DFT results

Q: What does v2-sregTM give for tetragonal Y₃MnO (space group #127)?
A: The magnetization M is 0.6 Bohr magnetons per atom.